CsNa2Cd2F7 in No. 139
functional: r2SCAN meta-GGA
atomic volume: 16 Å3/atom

Na2CaOsO6 in No. 14
functional: r2SCAN meta-GGA
atomic volume: 13 Å3/atom

Ca2YbSbO6 in Pc
functional: r2SCAN meta-GGA
atomic volume: 13 Å3/atom

PbCdIn2Cl6 in No. 99
functional: r²SCAN+rVV10
atomic volume: 31 Å3/atom